Calculated properties

RPBE run on NiAl(110)/Cl/NiAl(110) sandwich (CsCl-type NiAl, 6.9 Cl atoms per nm²), listed from the bottom up, close-packed rows parallel (remark: the same calculation in r2SCAN missed its lab check; an idealized interface; a small or negative work is unsure) finished: work of separation at the weakest cut = -0.03 J/m^2
DFT-PBEsol run on (41-51) twin boundary in MoP with the WC structure (remark: not checked against measurements) finished: work of separation (W_sep) = 3.34 J/m^2
DFT-HSE06 run on Σ7 (321)[-111] symmetric tilt grain boundary in diamond-cubic C (remark: not checked against measurements) finished: work of separation (W_sep) = 7.55 J/m^2
RPBE run on the Σ3 (441)/(225)[1-10] asymmetric tilt grain boundary in bcc Ta (remark: not checked against measurements; a lower structure may exist; may depend on the cell's size) finished: work of separation (W_sep) = 3.92 J/m^2
RPBE run on [1-10] symmetric tilt Σ51(551) GB in face-centred cubic Ir (remark: not checked against measurements; the cut leaves faces that lie above the crystal's plain ones) finished: work of separation (W_sep) = 4.32 J/m^2
DFT-PBEsol run on Σ9 (7 7 10)/(-1 -1 14)[1-10] asymmetric tilt grain boundary in bcc W (remark: not checked against measurements) finished: work of separation (W_sep) = 5.33 J/m^2
DFT-PBEsol run on face-centred cubic Rh(111) / N / face-centred cubic Rh(111) stack with N at 7.1 × 10¹⁴ cm⁻², listed from the bottom up, close-packed rows parallel, the two leads twinned (remark: the same calculation in r2SCAN missed its lab check; an idealized interface) finished: work of separation at the weakest cut = 2.62 J/m^2
DFT-r2SCAN run on Σ13(431) symmetric tilt grain boundary with a [-111] tilt axis in bcc Fe (remark: not checked against measurements; r2SCAN probably overstates its magnetism) finished: work of separation (W_sep) = 3.92 J/m^2
RPBE run on (103)[010] symmetric tilt grain boundary in θ-CuAl2 (remark: not checked against measurements) finished: work of separation (W_sep) = 1.70 J/m^2
DFT-r2SCAN run on the Σ3 (55-4)/(-1-18)[1-10] asymmetric tilt grain boundary in fcc Cu (remark: not checked against measurements) finished: work of separation (W_sep) = 2.85 J/m^2
DFT-PBEsol run on Σ31 (7-32)[11-2] symmetric tilt grain boundary in CsCl-type RhAl (remark: not checked against measurements) finished: work of separation (W_sep) = 3.40 J/m^2
DFT-PBEsol run on Σ27 (552)[1-10] symmetric tilt grain boundary in CsCl-type IrAl (remark: not checked against measurements; a lower structure may exist; may depend on the cell's size) finished: work of separation (W_sep) = 3.42 J/m^2